Calculated properties

Ni5Ga3Ge2 [Cmcm, No. 63] was studied in r2SCAN meta-GGA, where its n(Ge 4s) per atom summed over filled states equals 1.4, its occupied Ge 4s band centre relative to E_F equals -9.45 eV, its n(Ge 4p) per atom summed over filled states equals 2.9 and its occupied Ge 4p band centre relative to E_F equals -4.36 eV.

Ba2CuGe [R3m] was studied in r²SCAN+rVV10, where its n(Ba 5p) per atom summed over filled states equals 6.0, its occupied Ba 5p band centre relative to E_F equals -14.18 eV, its n(Cu 3d) per atom summed over filled states equals 9.8, its occupied Cu 3d band centre relative to E_F equals -3.03 eV, its n(Ge 4s) per atom summed over filled states equals 1.7 and its occupied Ge 4s band centre relative to E_F equals -8.07 eV.

LaPd2Al2 [P4/nmm, No. 129] was studied in r2SCAN meta-GGA, where its n(La 5d) per atom summed over filled states equals 2.1, its occupied La 5d band centre relative to E_F equals -2.32 eV, its n(La 4f) per atom summed over filled states equals 0.1, its occupied La 4f band centre relative to E_F equals -1.94 eV, its n(Pd 4d) per atom summed over filled states equals 9.3 and its occupied Pd 4d band centre relative to E_F equals -3.64 eV.

Within r²SCAN+rVV10, La2AgGeSe5 [Cmc21, No. 36] is found to have a n(Ag 4d) per atom summed over filled states of 9.8, an occupied Ag 4d band centre relative to E_F of -4.26 eV, a n(La 5d) per atom summed over filled states of 1.7, a n(La 4f) per atom summed over filled states of 0.2, an occupied La 4f band centre relative to E_F of -2.46 eV and a n(Ge 4s) per atom summed over filled states of 1.5.

Cs4KHg3F12 [Im-3m, No. 229] was studied in r2SCAN meta-GGA, where its n(F 2p) per atom summed over filled states equals 5.7 and its occupied F 2p band centre relative to E_F equals -2.56 eV.

Within r2SCAN meta-GGA, Rb2K2RuO4 [C2/m, No. 12] is found to have a n(Rb 4p) per atom summed over filled states of 5.9, an occupied Rb 4p band center relative to the valence band maximum of -11.18 eV, a n(K 3p) per atom summed over filled states of 5.9, an occupied K 3p band center relative to the valence band maximum of -13.62 eV, a n(Ru 4d) per atom summed over filled states of 6.0 and an occupied Ru 4d band center relative to the valence band maximum of -3.17 eV.

C13H12CuN2O8 [P-1, No. 2] was studied in r²SCAN+rVV10, where its n(N 2p) per atom summed over filled states equals 3.4, its occupied N 2p band center relative to the valence band maximum equals -5.10 eV, its n(H 1s) per atom summed over filled states equals 0.5, its occupied H 1s band center relative to the valence band maximum equals -6.41 eV, its n(Cu 3d) per atom summed over filled states equals 9.2 and its occupied Cu 3d band center relative to the valence band maximum equals -2.03 eV.

Sr2Sc2Si2O [I4/mmm, No. 139] was studied in r2SCAN meta-GGA, where its n(Sc 3d) per atom summed over filled states equals 1.7, its occupied Sc 3d band centre relative to E_F equals -2.95 eV, its n(Si 3p) per atom summed over filled states equals 3.9, its occupied Si 3p band centre relative to E_F equals -1.79 eV, its n(O 2p) per atom summed over filled states equals 5.0 and its occupied O 2p band centre relative to E_F equals -5.84 eV.